Within r2SCANh, zinc-blende GaAs in F-43m is found to have an E$_{form}$ of -0.48 eV atom⁻¹. Experimentally, it has a formation enthalpy of -17 kcal/mol (298 K).